Q: What does DFT-r2SCAN give for the 12 O atoms (those within 4 Å of the defect) at an O vacancy (charge +2; the missing O was bonded to 1 In, 2 Ga and 1 Zn; nearest metals Ga at 2.1 Å, In at 2.2 Å, Ga at 2.3 Å, Zn at 2.4 Å and Ga at 3.6 Å) in a-InGaZnO4 model prepared by cooling at 270 K/ps (remark: not checked against measurements; a learned potential made the glass; without the cell's charged background, about 0.2 eV higher per unit of positive charge)?
A: The mean initial-state ΔEB(O 1s) relative to the same atoms with no defect is 0.45 eV.